| Compound | Space group | Theory | Incompressibility [GPa] |
|---|---|---|---|
| MgAu₅Zn₂ | I4/mmm | PET-MAD-S 1.6 (machine-learned potential) | 108 |